First-principles data

With SCAN+rVV10, we obtain for neutral interstitial Li (Liᵢ) in Ga₈N₃P₃Sb₂ (Pm, monoclinic) (32-atom cell, chemical potentials of the pure elements) (remark: doubtful: it includes the strain energy of another functional's geometry) an energy of formation of -0.90 eV.
Calculations on a neutral Ta-site vacancy (V_Ta) in Ti₂TaRu₄Al (R3m, rhombohedral) (32-atom cell, chemical potentials of the pure elements) with HSE06 (remark: doubtful: it includes the strain energy of another functional's geometry) yield an energy of formation of 6.11 eV.
Calculations on neutral antisite Ca on the Cu sublattice (Ca_Cu) in CaMg₂Cu₂ (I4/mmm, tetragonal) (25-atom cell, chemical potentials of the pure elements) with OFR2 (remark: doubtful: it includes the strain energy of another functional's geometry) yield an energy of formation of 1.51 eV.
With LAK, we obtain for a neutral Ta vacancy (site 2 of 2) in ZrTa3C4 (R-3m) (32-atom cell, from the pure elements) (remark: doubtful: it includes the strain energy of another functional's geometry) an energy of formation of 3.72 eV.
With MACE-MPA-0 (machine-learned potential), we obtain for a neutral Pd-site vacancy (V_Pd) (site 1 of 5) in Pd₁₂Sn₃Bi (P4/mmm, tetragonal) (32-atom cell, chemical potentials of the pure elements) an energy of formation of 1.28 eV.
With OFR2, we obtain for neutral antisite Cu on the Cr sublattice (Cu_Cr) in CuZnCr₄S₈ (I-4m2, tetragonal) (28-atom cell, chemical potentials of the pure elements) (remark: doubtful: it includes the strain energy of another functional's geometry) an energy of formation of 2.42 eV.
Calculations on neutral interstitial O (Oᵢ) in K₂CdN₁₂ (C2/m, monoclinic) (45-atom cell, chemical potentials of the pure elements) with LDA (remark: doubtful: it includes the strain energy of another functional's geometry) yield an energy of formation of 0.12 eV.
With LDA, we obtain for neutral interstitial O (Oᵢ) in Ti₈GaC₄ (I4/m, tetragonal) (26-atom cell, chemical potentials of the pure elements) (remark: doubtful: it includes the strain energy of another functional's geometry) an energy of formation of -4.86 eV.
Calculations on a neutral Na-site vacancy (V_Na) in Na₂TlPS₄ (I-42m, tetragonal) (32-atom cell, chemical potentials of the pure elements) with SevenNet-l3i5 (machine-learned potential) yield an energy of formation of 2.15 eV.
Calculations on a neutral Y-site vacancy (V_Y) (next to 2 P, 1 S and 3 Se) in Y₈P₃Se₄S (R-3m, rhombohedral) (32-atom cell, chemical potentials of the pure elements) with HSE06 (remark: doubtful: it includes the strain energy of another functional's geometry) yield an energy of formation of 2.36 eV.
Calculations on neutral interstitial H (Hᵢ) in CaMgIn (I4/mmm, tetragonal) (30-atom cell, chemical potentials of the pure elements) with MACE-MPA-0 (machine-learned potential) yield an energy of formation of -0.31 eV.
With SCAN+rVV10, we obtain for neutral antisite Rh on the Sc sublattice (Rh_Sc) in LaScRhSi₂ (I-4m2, tetragonal) (25-atom cell, chemical potentials of the pure elements) (remark: doubtful: it includes the strain energy of another functional's geometry) an energy of formation of -0.50 eV.
Calculations on a neutral V vacancy in TaVO5 (P4/nmm) (28-atom cell, from the pure elements) with r2SCAN (remark: doubtful: it includes the strain energy of another functional's geometry) yield an energy of formation of 16.68 eV.
Calculations on a neutral Ni-site vacancy (V_Ni) (14-fold site) in Ru₂CoNi₂Al₅ (P4mm, tetragonal) (40-atom cell, chemical potentials of the pure elements) with OFR2 (remark: doubtful: it includes the strain energy of another functional's geometry) yield an energy of formation of 1.52 eV.
With r2SCAN+D4, we obtain for the neutral Tl self-interstitial (Tlᵢ) in Cs₄TlCl₅ (I4, tetragonal) (40-atom cell, chemical potentials of the pure elements) an energy of formation of 1.54 eV.
With HSE06, we obtain for neutral antisite In on the P sublattice (In_P) (next to 4 Ga) in InGa₃P₃Sb (Pm, monoclinic) (32-atom cell, chemical potentials of the pure elements) (remark: doubtful: it includes the strain energy of another functional's geometry) an energy of formation of 2.20 eV.
Calculations on a neutral Te vacancy in AgBiTe2 (R-3m) (28-atom cell, from the pure elements) with r2SCAN yield an energy of formation of 1.77 eV.
With PBEsol, we obtain for a neutral Na-site vacancy (V_Na) (5-fold site) in Na₂In₂SiS₆ (Cc, monoclinic) (44-atom cell, chemical potentials of the pure elements) an energy of formation of 3.57 eV.
With rev-vdW-DF2, we obtain for neutral antisite Ca on the Ba sublattice (Ca_Ba) in BaCaAu₂As₂ (P-3m1, trigonal) (24-atom cell, chemical potentials of the pure elements) (remark: doubtful: it includes the strain energy of another functional's geometry) an energy of formation of 0.60 eV.
With PBEsol, we obtain for the neutral Co self-interstitial (Coᵢ) in LaYCo₂ (Amm2, orthorhombic) (28-atom cell, chemical potentials of the pure elements) an energy of formation of 1.25 eV.
Calculations on a neutral N-site vacancy (V_N) (site 6 of 6) in Cr₃NbTi₂N₆ (P3m1, trigonal) (48-atom cell, chemical potentials of the pure elements) with r2SCAN yield an energy of formation of 2.23 eV.
Calculations on a neutral S-site vacancy (V_S) (site 6 of 6) in TaMoS₃Se (P3m1, trigonal) (36-atom cell, chemical potentials of the pure elements) with PET-OMAD-S (machine-learned potential) (remark: doubtful: it includes the strain energy of another functional's geometry) yield an energy of formation of 3.35 eV.
Calculations on a neutral N-site vacancy (V_N) (site 2 of 4) in ordered Zr₀.₆₂₅Ti₀.₃₇₅N (Cmm2, orthorhombic) (32-atom cell, chemical potentials of the pure elements) with r2SCAN yield an energy of formation of 3.23 eV.
Calculations on neutral antisite N on the C sublattice (N_C) in HfZr₃CN₃ (Pm-3m, cubic) (32-atom cell, chemical potentials of the pure elements) with PBEsol yield an energy of formation of -1.83 eV.